crystal, system, theory, remark, result
CH4 adsorbed on β-Si3N4(10-10) with 4.5 NH2 and 4.5 NH per nm², "coverage 0.76 per nm², intact", RPBE-D3//r2SCAN+rVV10, not checked against measurements, adsorption energy (negative if bound) -0.23 eV
Mo(acac)3 adsorbed on Mo(110) precovered with 6.8 O per nm², "1.75 nm² cell, acac: acetylacetonate", r2SCAN+rVV10//rev-vdW-DF2, the same calculation in rev-vdW-DF2 missed its lab check on clean surfaces, "adsorption energy E_ads (negative = bound) -5.36 eV; change in adsorbate binding energy from the clean surface (positive = weakened, negative = strengthened) 1.92 eV"
NH2 on rutile-phase SnO2(110) bearing 4.7 singly coordinated OH and 4.7 bridging OH per nm², "undissociated, 0.78 molecules/nm²", ωB97M-V//r2SCAN+rVV10, "not checked against measurements; depends on the slab's thickness; at best metastable, as a reacted form is lower in r2SCAN+rVV10", adsorption energy (negative if bound) -0.38 eV
"SiMe3(NMe2) adsorbed on AlN(0001), with OH on three in four of the top Al atoms and H2O on the rest", "undissociated, 1.00 molecules/nm²", rev-vdW-DF2//r2SCAN+rVV10, "not checked against measurements; the slab has an unscreened polarization field; the surface is metastable, as it has a lower form", adsorption energy (negative if bound) -0.61 eV
AlH3(N(CH3)3) adsorbed on Ru(0001) precovered with 5.9 Cl per nm², 1.02 nm² cell, r2SCAN+rVV10//rev-vdW-DF2, the same calculation in rev-vdW-DF2 missed its lab check on clean surfaces, adsorption energy E_ads (negative = bound) -3.97 eV
SiH3CH3 adsorbed on Si-terminated MnP-type RhSi(011) (axes b < a < c) precovered with 4.4 PF3 per nm², 1.58 nm² cell, r2SCAN+rVV10//rev-vdW-DF2, the same calculation in rev-vdW-DF2 missed its lab check on clean surfaces, adsorption energy E_ads (negative = bound) -0.32 eV
ClF3 adsorbed on bare wurtzite-phase ZnO(10-10), "undissociated, 0.75 molecules/nm²", rev-vdW-DF2//r2SCAN+rVV10, "not checked against measurements; at best metastable, as a reacted form is lower in r2SCAN+rVV10", adsorption energy (negative if bound) -2.00 eV
"SiH3Cl adsorbed on the Br-precovered (6.4 nm⁻²), Si-terminated (112) surface of tetragonal WSi2", lateral cell area: 1.24 nm², r2SCAN+rVV10//rev-vdW-DF2, the same calculation in rev-vdW-DF2 missed its lab check on clean surfaces; the surface itself rearranges; the layer has a lower arrangement that the search missed, "adsorption energy E_ads (negative = bound) -0.38 eV; change in adsorbate binding energy from the clean surface (positive = weakened, negative = strengthened) -0.03 eV"
SiHCl3 on the Si-terminated (110) surface of Mo3Si precovered with 5.9 I/nm², lateral cell area: 1.35 nm², r2SCAN+rVV10//rev-vdW-DF2, the same calculation in rev-vdW-DF2 missed its lab check on clean surfaces, adsorption energy E_ads (negative = bound) -0.33 eV
CH3OH/D0_23-ZrAl3(110) (Al-terminated), -, RPBE//rev-vdW-DF2, the same calculation in rev-vdW-DF2 missed its lab check, "adsorption energy E_ads (negative = bound) -0.34 eV; formation energy referenced to gas-phase CH4, H2O and H2 0.95 eV"
SiH2Cl2 on clean Nb(110), "undissociated, 0.81 molecules/nm²", r2SCAN+rVV10, "this method missed its lab check; at best metastable, as a reacted form is lower in r2SCAN+rVV10", adsorption energy (negative if bound) -2.38 eV
adsorbed SiH3N(CH3)2 on the Si-terminated tetragonal-phase MoSi2(112) slab with a preadsorbed N(CH3)2 coverage of 4.0 nm⁻², lateral cell area: 1.24 nm², optB88-vdW//rev-vdW-DF2, the same calculation in rev-vdW-DF2 missed its lab check on clean surfaces, adsorption energy E_ads (negative = bound) -0.52 eV